Lu(SeO3)F [P21/m]
functional: r2SCAN+rVV10
V/N: 16 Å³ per atom